SrBa2NSb (P4/mmm) by vdW-DF2 → elastic tensor component C44 30.38 GPa, polycrystalline Poisson's ratio ν (Hill average) 0.208, polycrystalline longitudinal elastic wave velocity vl 3.897 km s⁻¹, polycrystalline transverse sound velocity 2.367 km s⁻¹, Debye temperature from elastic constants 240.3 K
AgMnInTe3 (P1), neutral Ag-on-Mn antisite, 36-atom cell by GGA-PBEsol (remark: doubtful: the moment doesn't fit the electron count, so bands are partly filled on this k-mesh) → net μ_spin per cell 4.173 μB, maximum site-projected spin moment 4.136 μB